Within r2SCAN meta-GGA, Ti₂BaO₅ (space group Pnma) is found to have a bulk modulus of 108 GPa. Within r2SCAN meta-GGA, famatinite Cu3SbS4 (space group I-42m) is found to have a bulk modulus of 77 GPa. NbBiO₄ (space group P1̄) was studied in r2SCAN meta-GGA, where its bulk modulus equals 88 GPa. Zn₃HgTe₄ (space group P4̄3m) was studied in r2SCAN+rVV10, where its bulk modulus equals 50 GPa. Within r2SCAN meta-GGA, Ni₂BaSi₂ (space group Cmcm) is found to have a bulk modulus of 70 GPa. Within r2SCAN meta-GGA, GaCuGeS₄ (space group I4̄) is found to have a bulk modulus of 52 GPa. Within r2SCAN meta-GGA, Zr₂GeTe (space group P6₃/mmc) is found to have a bulk modulus of 103 GPa. Y2AlGe3 (space group Pnma) was studied in DFT (PBEsol), where its bulk modulus equals 80 GPa. Within r2SCAN+U, AlV3O9 (space group C2/c) is found to have a bulk modulus of 49 GPa. Within r2SCAN meta-GGA, ZnAlPS (space group Pmn21) is found to have a bulk modulus of 82 GPa. Within r2SCAN+rVV10, Sr₅As₂P₆ (space group C2/m) is found to have a bulk modulus of 49 GPa. Ir₂Ru (space group P3̄m1) was studied in r2SCAN meta-GGA, where its bulk modulus equals 365 GPa. Within r2SCAN meta-GGA, C-type AlP₃O₉ is found to have a bulk modulus of 70 GPa. Within r2SCAN+rVV10, In₅AgTe₈ (space group P4̄2m) is found to have a bulk modulus of 29 GPa. Within r2SCAN+rVV10, Sn₂As₂Te₅ (space group P3̄m1) is found to have a bulk modulus of 40 GPa. Within r2SCAN meta-GGA, TaGeSi (space group P3₂12) is found to have a bulk modulus of 179 GPa.